Calculated properties

polar orthorhombic (Pca21) Hf0.5Zr0.5O2 with Y on 12.5% of the cation sites and Mo on 6.25% of the cation sites, stress-free, one quasi-random Hf13Zr13Y4Mo2O64 cell; r2SCAN+rVV10; density: 7.708 g/cm³; effective polar phonon frequency: 293 cm-1
NiAl in Pm3̄m, no. 221, random substitution of aluminum by tin, defect-to-lattice-site ratio 25.0:100, corresponding to 50% of the aluminum positions; DFT-PBEsol (remark: the lattice partly rebuilt itself on relaxing; a cell changed shape, which a film might not allow); density: 7.89 g/cm³; volume change from the perfect crystal with as many sites (uncertain by 0.5 points or more): 18.7 %
solid Ta(C5H7N2)5 (C5H7N2 has SMILES Cc1cc(C)[n-]n1), P21/c molecular crystal with 4 formula units in the primitive unit cell; rev-vdW-DF2; density: 1.540 g/cm³; lattice constant along the unique axis: 13.543 Å
solid Yb(C12H26N5)(C5H5)2 (C12H26N5 has SMILES CC(C)N=C(N=C(N(C)C)N(C)C)[N-]C(C)C), P1̄ molecular crystal with 2 formula units in the primitive unit cell; rev-vdW-DF2; density: 1.612 g/cm³
monoclinic (P21/c) Hf₀.₅Zr₀.₅O₂ with Y on 3.12% of cation sites and F on 1.56% of anion sites, no applied stress, one SQS realization with cell contents Zr₁₆Hf₁₅YO₆₃F; r2SCAN+rVV10; density: 7.820 g/cm³; effective polar phonon frequency: 346 cm-1
amorphous Ti₆₀Si₁₅N₂₅ (a-Ti₆₀Si₁₅N₂₅), liquid-quenched; DFT-PBEsol (remark: a learned potential made the glass); density: 4.64 g/cm³
W in Im3̄m, no. 229, random substitution of tungsten by arsenic, concentration of 3.0 per 100 host sites; DFT-PBEsol; density: 19.3 g/cm³; volume change from the perfect crystal with as many sites (uncertain by 0.5 points or more): -0.2 %
solid Dy(C10H10F7O2)3(phen) (C10H10F7O2 has SMILES CC(C)(C)C(=O)C=C([O-])C(F)(F)C(F)(F)C(F)(F)F), P21/c molecular crystal with 4 formula units in the primitive unit cell; rev-vdW-DF2; density: 1.749 g/cm³; lattice constant along the unique axis: 19.845 Å
t-phase HfO₂ (space group P42/nmc) with 12.5 cation% Sc and 6.25 cation% W, no applied stress, one SQS realization with cell contents Hf₂₆Sc₄W₂O₆₄; r2SCAN+rVV10 (remark: the tetragonal cell is distorted, and is tetragonal only on average; the atoms moved further after the cell was relaxed, which leaves some stress); density: 9.756 g/cm³; effective polar phonon frequency: 246 cm-1
amorphous Ir₃₅Ti₆₅ (a-Ir₃₅Ti₆₅), liquid-quenched; DFT-PBEsol (remark: a learned potential made the glass); density: 10.4 g/cm³
amorphous Mo₅₄Si₃₆N₁₀ (a-Mo₅₄Si₃₆N₁₀), liquid-quenched; DFT-PBEsol (remark: a learned potential made the glass); density: 7.66 g/cm³
ZrSi2 in Cmcm, antisite disorder, long-range order parameter 0.49, where 1 is ordered and 0 random; DFT-PBEsol (remark: the lattice partly rebuilt itself on relaxing; a cell changed shape, which a film might not allow; not fully relaxed); density: 4.79 g/cm³; volume change from the perfect crystal with as many sites (uncertain by 0.5 points or more): 4.5 %
NiSi in Pnma, no. 62, random substitution of silicon by magnesium, defect-to-lattice-site ratio 6.2:100, corresponding to 12% of the silicon positions; DFT-PBEsol (remark: a cell changed shape, which a film might not allow); density: 5.93 g/cm³; volume change from the perfect crystal with as many sites (uncertain by 0.5 points or more): 2.1 %
TiSi₂ in Fddd, no. 70, random substitution of silicon by aluminum, defect-to-lattice-site ratio 6.2:100, corresponding to 9% of the silicon positions; DFT-PBEsol; density: 4.10 g/cm³; volume change from the perfect crystal with as many sites (uncertain by 0.5 points or more): 1.8 %
Ni₂Al₃ in P3̄m1, no. 164, randomly located oxygen interstitial defects (O_i), 6.0 per 100 lattice sites, begun near sites of Ni, with those atoms pushed between the sites instead; DFT-PBEsol (remark: not fully relaxed); density: 4.94 g/cm³; volume change from the perfect crystal with as many sites (uncertain by 0.5 points or more): 1.4 %
solid W(C5H5)(allyl)(CO)2, ordered model of a disordered molecular solid, space group P21/c, 8 formula units in the primitive cell, assumed isostructural with the chromium analog; rev-vdW-DF2; density: 2.450 g/cm³; lattice constant along the unique axis: 13.230 Å
t-phase ZrO₂ (space group P42/nmc) with 6.25 cation% Y and 3.12 cation% Mo, no applied stress, one SQS realization with cell contents Zr₂₉Y₂MoO₆₄; r2SCAN+rVV10; density: 6.048 g/cm³; effective polar phonon frequency: 237 cm-1
CoSi₂ in Fm3̄m, no. 225, random substitution of cobalt by zinc, defect-to-lattice-site ratio 5.8:100, corresponding to 17% of the cobalt positions; DFT-PBEsol; density: 4.97 g/cm³; volume change from the perfect crystal with as many sites (uncertain by 0.5 points or more): 3.5 %
amorphous Ti₃₆Al₂₄C₄₀ (a-Ti₃₆Al₂₄C₄₀), liquid-quenched; DFT-PBEsol (remark: some light atoms bonded to each other; not fully relaxed; a learned potential made the glass); density: 3.98 g/cm³
amorphous Mo₄₅N₃₀O₂₅ (a-Mo₄₅N₃₀O₂₅), liquid-quenched; DFT-PBEsol (remark: a learned potential made the glass); density: 7.16 g/cm³
solid Mn(C5H5)(C3H2F2)(CO)2 (C3H2F2 has SMILES C=C=C(F)F), P1̄ molecular crystal with 2 formula units in the primitive unit cell; rev-vdW-DF2; density: 1.785 g/cm³; lowest optical phonon wavenumber at Γ: 34 cm-1
CoSi in P2₁3, no. 198, randomly located nitrogen interstitial defects (N_i), 6.2 defects per 100 lattice sites, initialized ferromagnetically; DFT-PBEsol; density: 6.58 g/cm³; volume change from the perfect crystal with as many sites (uncertain by 0.5 points or more): 6.1 %
tetragonal P42/nmc Hf₀.₅Zr₀.₅O₂ with Al substituting 3.12% of the cation sites and H substituting 1.56% of the anion sites, no applied stress, one SQS realization with cell contents Zr₁₆Hf₁₅AlO₆₃H; r2SCAN+rVV10; density: 8.109 g/cm³
amorphous Ti₃₆Si₂₄O₄₀ (a-Ti₃₆Si₂₄O₄₀), liquid-quenched; DFT-PBEsol (remark: its elements have begun to separate, so it may depend on the cell's size; a learned potential made the glass); density: 3.87 g/cm³
Rh in Fm3̄m, no. 225, random substitution of rhodium by rhenium, concentration of 2.9 per 100 host sites; DFT-PBEsol; density: 13.0 g/cm³; volume change from the perfect crystal with as many sites (uncertain by 0.5 points or more): 0.2 %
polar Pca2₁ phase of HfO₂ with 3.12 cat.% Mg and 3.12 cat.% Mo, no applied stress, one SQS realization with cell contents Hf₃₀MgMoO₆₄; r2SCAN+rVV10; density: 10.224 g/cm³; effective polar phonon frequency: 304 cm-1
Ta in Im-3m, randomly placed Ru atoms on Ta sites, 3.0 per 100 lattice sites; DFT-PBEsol; density: 17.1 g/cm³; volume change from the perfect crystal with as many sites (uncertain by 0.5 points or more): -0.8 %
Hf₀.₅Zr₀.₅O₂ in the polar orthorhombic Pca2_1 structure with Ga replacing 3.12% and Sc replacing 3.12% of the cations, charge-balanced by vacancies on 1.56% of the O sites, no applied stress, one SQS realization with cell contents Hf₁₅Zr₁₅GaScO₆₃; r2SCAN+rVV10; density: 8.032 g/cm³; effective polar phonon frequency: 303 cm-1
amorphous Ti₄₅B₃₀N₂₅ (a-Ti₄₅B₃₀N₂₅), liquid-quenched; DFT-PBEsol (remark: some light atoms bonded to each other; a learned potential made the glass); density: 4.56 g/cm³
t-phase ZrO₂ (space group P42/nmc) with 6.25 cation% Ba and 12.5 cation% Nb, no applied stress, one SQS realization with cell contents Zr₂₆Nb₄Ba₂O₆₄; r2SCAN+rVV10 (remark: the tetragonal cell is distorted, and is tetragonal only on average); density: 5.963 g/cm³